r²SCAN+rVV10 on rescaled r²SCAN geometries run on titanium in P6₃/mmc, interstitial chlorine, at 1 bar Cl₂, assuming no compound formation (remark: not checked against measurements; beyond the dilute limit, so only a formal value) finished: log10 of the chlorine solubility (atoms per host atom) at 100 °C = 5.9, log10 of the chlorine solubility (atoms per host atom) at 400 °C = 1.1, log10 of the chlorine solubility (atoms per host atom) at 800 °C = -1.1
PBEsol on rescaled r²SCAN geometries run on hafnium(IV) carbide in Fm3̄m, interstitial chlorine, Cl on the C site with the host atom pushed off it, p(HCl) = p(H₂) = 1 bar, assuming no compound formation (remark: not checked against measurements) finished: log10 of the chlorine solubility (atoms per host atom) at 100 °C = -74.3, log10 of the chlorine solubility (atoms per host atom) at 400 °C = -43.1, log10 of the chlorine solubility (atoms per host atom) at 800 °C = -28.5